{"formula": "Cu3AuF8", "sg": "P-1", "xc": "r2SCAN+U", "absolute value of the spin moment μS at the Cu site (SOC included) [μB]": 0.78, "absolute value of the spin moment μS at the Au site (SOC included) [μB]": 0.53}
{"formula": "SnRhPtO₆", "sg": "P4₂nm, no. 102", "xc": "DFT (r2SCAN)", "absolute value of the spin moment μS at the Rh site (SOC included) [μB]": 0.39}
{"formula": "Pt₆Fe₅Cr", "sg": "Cmmm, no. 65", "xc": "DFT (r2SCAN)", "absolute value of the spin moment μS at the Cr site (SOC included) [μB]": 3.13, "absolute value of the spin moment μS at the Fe site (SOC included) [μB]": 3.27, "absolute value of the spin moment μS at the Pt site (SOC included) [μB]": 0.32, "net spin moment with SOC [μB per formula unit]": 14.28}
{"formula": "NpU₃Tl₂O₁₂", "sg": "R-3m, no. 166", "xc": "DFT (r2SCAN)", "absolute value of the spin moment μS at the Np site (SOC included) [μB]": 2.39, "net spin moment with SOC [μB per formula unit]": 2.82}
{"formula": "VSbP₂O₈", "sg": "P2₁/m, no. 11", "xc": "r2SCAN+U", "absolute value of the spin moment μS at the V site (SOC included) [μB]": 1.55}
{"formula": "PuLiNaO₃", "sg": "P2₁/m, no. 11", "xc": "DFT (r2SCAN)", "absolute value of the spin moment μS at the Pu site (SOC included) [μB]": 3.29, "net spin moment with SOC [μB per formula unit]": 3.86}
{"formula": "CuBiF₆", "sg": "R-3, no. 148", "xc": "DFT (r2SCAN)", "absolute value of the spin moment μS at the Cu site (SOC included) [μB]": 1.17}
{"formula": "Pu₂KRb₂O₇", "sg": "I4/mmm, no. 139", "xc": "DFT (r2SCAN)", "absolute value of the spin moment μS at the Pu site (SOC included) [μB]": 2.21}
{"formula": "AuV₆As", "sg": "Pm-3, no. 200", "xc": "DFT (r2SCAN)", "absolute value of the spin moment μS at the V site (SOC included) [μB]": 1.11}
{"formula": "Ti₂AgTe₄", "sg": "P-1, no. 2", "xc": "r2SCAN+rVV10", "absolute value of the spin moment μS at the Ti site (SOC included) [μB]": 0.53}
{"formula": "CoTa3S6", "sg": "P6322", "xc": "DFT (r2SCAN)", "absolute value of the spin moment μS at the Co site (SOC included) [μB]": 2.08}
{"formula": "KPuI6", "sg": "R-3", "xc": "r2SCAN+rVV10", "absolute value of the spin moment μS at the Pu site (SOC included) [μB]": 3.84}
{"formula": "Sn₂FeSc₈", "sg": "Immm, no. 71", "xc": "DFT (r2SCAN)", "absolute value of the spin moment μS at the Fe site (SOC included) [μB]": 1.26, "net spin moment with SOC [μB per formula unit]": 4.51}
{"formula": "NpTlCsF₆", "sg": "P312, no. 149", "xc": "r2SCAN+U", "absolute value of the spin moment μS at the Np site (SOC included) [μB]": 2.46, "net spin moment with SOC [μB per formula unit]": 2.87}
{"formula": "Pt₉RhCo₂", "sg": "P4/mmm, no. 123", "xc": "DFT (r2SCAN)", "absolute value of the spin moment μS at the Co site (SOC included) [μB]": 2.31, "absolute value of the spin moment μS at the Rh site (SOC included) [μB]": 0.71}
{"formula": "NiTe₂Se₂", "sg": "C2/m, no. 12", "xc": "r2SCAN+rVV10", "absolute value of the spin moment μS at the Ni site (SOC included) [μB]": 0.31, "net spin moment with SOC [μB per formula unit]": 0.33}